Simulation summary

Crystal; Space group; Functional; Remark; Result
triclinic C14H28MnN6O4S2; P-1, No. 2; r²SCAN+rVV10; -; calculated min. direct gap 3.04 eV
triclinic C13H15N3O2; P-1, No. 2; HSE06; -; "calculated min. direct gap 3.39 eV; calculated E_gap with SO coupling 3.35 eV"
monoclinic ErPtF7; P21/c, No. 14; HSE06; 4f levels left out; "calculated min. direct gap 4.60 eV; calculated E_gap with SO coupling 4.41 eV; calculated direct band gap with SOC 4.41 eV"
monoclinic Ba2N2S; C2/c, No. 15; HSE06; -; calculated min. direct gap 1.49 eV